crystal  space group  case  functional  remark  result
(1 1 0)-oriented tetragonal ZrAg2In surface  #99  4.5 Å thick film  MS-PBEl  -  DOS within ~0.2 eV of EF 0.909 states/eV per atom
cubic ScPtSn  #216  -  HSE06  -  DOS within ~0.2 eV of EF 0.666 states/eV per atom; avg. Fermi velocity vF 4.929 10⁵ m/s
rhombohedral NiAg2Cu4  #160  -  PBEsol  -  DOS within ~0.2 eV of EF 0.462 states/eV per atom
(1 1 0)-oriented tetragonal TiAgAl2 surface  #99  8.4 Å thick film  PBEsol  -  DOS within ~0.2 eV of EF 0.676 states/eV per atom
Ir8Co  I4/mmm  (100) surface, 8.0 Å film  r2SCAN+rVV10  -  DOS within ~0.2 eV of EF 1.101 states/eV per atom; electron spin polarization in an energy window around EF -3.28 %; largest on-site spin moment 1.968 μ_B
SrCu2As2  -  thin film exposing the (100) face, thickness ≈ 11 Å, indices referred to the ordered cell, Ni substituted for the outermost Cu  HISS  -  DOS within ~0.2 eV of EF 0.350 states/eV per atom
(1 0 0)-oriented orthorhombic NbWMo2 surface  #71  9.5 Å thick film  HSE06  -  DOS within ~0.2 eV of EF 0.675 states/eV per atom
orthorhombic AuIn3  #59  -  r2SCAN  doubtful  DOS within ~0.2 eV of EF 0.405 states/eV per atom
TiNbMo  P3m1  (11-20) surface, 6.7 Å film  HSE06  -  DOS within ~0.2 eV of EF 0.971 states/eV per atom
(1 0 1)-oriented tetragonal Hf2Sn surface  #140  12.9 Å thick film  LDA  -  DOS within ~0.2 eV of EF 0.599 states/eV per atom
(0001)-oriented trigonal NiCu2 surface  #164  12.2 Å thick film  r2SCAN+rVV10  -  DOS within ~0.2 eV of EF 0.568 states/eV per atom
(1 0 0)-oriented tetragonal Ru2CuAl3 surface  #129  8.5 Å thick film  r2SCAN  -  DOS within ~0.2 eV of EF 0.461 states/eV per atom
(10-10)-oriented trigonal Sc2Hf3N4 surface  #164  11.0 Å thick film  HSE06  -  DOS within ~0.2 eV of EF 0.278 states/eV per atom
LaNi2SnP  P4/nmm  -  r2SCAN  -  DOS within ~0.2 eV of EF 0.590 states/eV per atom
(1 1 1)-oriented cubic PdIn2 surface  #225  11.0 Å thick film  TM  doubtful  DOS within ~0.2 eV of EF 0.602 states/eV per atom
TiBi2  Fddd  (100) surface, 7.2 Å film  rev-vdW-DF2  -  DOS within ~0.2 eV of EF 0.821 states/eV per atom
bcc V  -  -  HSE06  -  DOS within ~0.2 eV of EF 1.323 states/eV per atom; avg. Fermi velocity vF 5.204 10⁵ m/s
TiRh5Zn2  I4/mmm  (100) surface, 9.8 Å film  LDA  -  DOS within ~0.2 eV of EF 0.827 states/eV per atom
CoPt3Ni3  -  (010) film, about 7 Å thick (on the ordered crystal's own axes), with Ru for the outermost Pt  HSEsol  -  DOS within ~0.2 eV of EF 0.324 states/eV per atom; electron spin polarization in an energy window around EF -16.25 %; largest on-site spin moment 2.377 μ_B
(1 0 0)-oriented tetragonal Ni5Ga2Sb surface  #139  9.3 Å thick film  HSE06  doubtful: the average over energy may be far from the value at the Fermi level itself, and can even change the other way  DOS within ~0.2 eV of EF 0.351 states/eV per atom
(1 0 0)-oriented tetragonal SrAg2Bi2 surface  #129  4.7 Å thick film  LDA  -  DOS within ~0.2 eV of EF 0.297 states/eV per atom
Ni3Cu2Al5  Cmmm  (100) surface, 6.1 Å film  PBEsol  -  DOS within ~0.2 eV of EF 0.456 states/eV per atom
tetragonal Au4InSnSb2  #139  -  HSE06  doubtful  DOS within ~0.2 eV of EF 0.440 states/eV per atom
(0 0 1)-oriented monoclinic CoCu2Al8 surface  #12  9.9 Å thick film  HSEsol  -  DOS within ~0.2 eV of EF 0.206 states/eV per atom